O-site vacancy in 5:1 In:Si amorphous oxide (cation atomic ratio); HISS (remark: a learned potential made the glass; not checked against measurements); standard deviation over sites of the lowest single-hop barrier (charge +2, the vacancy moves) 0.49 eV
an O vacancy in amorphous In-Ga-Zn oxide (In:Ga:Zn = 4:2:3); r²SCAN (remark: a learned potential made the glass; not checked against measurements); standard deviation over sites of the lowest single-hop barrier (charge +2, the vacancy moves) 0.29 eV
F at an interstitial site in low-density amorphous InGaZnO4, ρ = 5.53 g cm⁻³; DD-PBE0 (remark: a learned potential made the glass; not checked against measurements; a lower hop is often missed; one hop doesn't show how mobile it is); standard deviation over sites of the lowest single-hop barrier (charge -1, F moves to another place) 0.47 eV
interstitial H in amorphous In-W-O with an In/W atomic ratio of 5/1; HSE (remark: a learned potential made the glass; not checked against measurements); standard deviation over sites of the lowest single-hop barrier (charge +1, the proton moves to another O) 0.35 eV